crystal & system & method & remark & molecular adsorption energy (negative if bound) [eV] \\
\hline
W (110), bare & (diisopropylamino)silane adsorbed on a full inhibitor layer of butanethiol (bound by BuSH → C4H9* + S* + ½ H2; 2.7 per nm²), less one molecule per cell,, 1.48 nm² periodic slab model & optB88-vdW//r²SCAN+rVV10 & not checked against measurements & -2.72 \\